First-principles data

crystal; space group; system; theory; remark; result
orthorhombic Na₄SSe₄W; No. 62; -; r2SCAN+rVV10; -; formation energy -0.94 eV per atom
rhombohedral B₂CS₂Si; No. 160; -; r2SCAN+rVV10, harmonic; -; "lowest optical phonon at Γ (negative if imaginary) by r2SCAN 30 cm⁻¹; highest phonon at Γ without the LO shift by r2SCAN 1079 cm⁻¹; lowest phonon among the waves that double the cell (negative if imaginary) by r2SCAN 18 cm⁻¹; most imaginary phonon (negative, or 0 if there is none) by r2SCAN 0 cm⁻¹; top of the phonon spectrum by r2SCAN 1094 cm⁻¹; mean phonon frequency by r2SCAN 533 cm⁻¹"
orthorhombic GeSSe₂; No. 19; -; r²SCAN; -; volume 28.1 Å³ per atom
cubic Hf₃Sb; No. 223; -; r²SCAN; -; calculated band gap 0.00 eV
monoclinic O₇Ru₂Si; No. 4; -; r2SCAN+rVV10; -; net magnetic moment 0.00 μB per atom
VSiF7; P1; -; r2SCAN+U+rVV10; the magnetic order is undecided; net magnetic moment 0.22 μB per atom
orthorhombic Ni₄Pd; No. 71; (001) face; r2SCAN+rVV10; -; surface energy 2.43 J/m²
monoclinic CCr₆; No. 11; -; r²SCAN; -; formation energy 0.06 eV per atom